Task: estimate the VASP (RPBE) result for the Os(0001) surface under +1.8% strain at 230 °C and 10000 Pa (remark: counted from water less hydrogen).
Answer: energy of oxygen in the adsorbed state -0.06 eV

Q: What does RPBE give for the (001) face of ThZrSb in #139?
A: The RPBE energy of CH4 fragments coadsorbed on neighboring sites is -0.11 eV.

Task: estimate the r2SCAN+D4 result for sulvanite Cu3NbTe4 in #215.
Answer: ρ_calc 6.35 g/cm^3 and energy relative to competing phases -84 meV atom⁻¹

Task: estimate the r2SCAN+rVV10 result for rock-salt rubidium chloride in #225.
Answer: energy gain upon hole self-trapping 0.85 eV, STH level depth 2.87 eV and activation energy for hole hopping 0.27 eV

Task: estimate the r2SCAN+rVV10 result for LaNiSbO6 in #149.
Answer: ρ_calc 5.97 g/cm^3, energy relative to competing phases -8 meV atom⁻¹ and E_coh 5.31 eV per atom

Task: estimate the r²SCAN result for CoPt4CuAl2 in #139.
Answer: ρ_calc 14.41 g/cm^3, energy relative to competing phases 27 meV atom⁻¹, E_coh 5.51 eV per atom and N(E_F) 0.34 per eV per atom

Task: estimate the r²SCAN result for Tl2Zn3S4 in #115.
Answer: mean atomic volume 23 Å3/atom

Task: estimate the rev-vdW-DF2 result for tantalum disulphide in #166.
Answer: ρ_calc 6.88 g/cm^3 and N(E_F) 0.492 per eV per atom
In the lab, TaS2 (hexagonal, P63/mmc) shows a density of 6.86 g/cm³.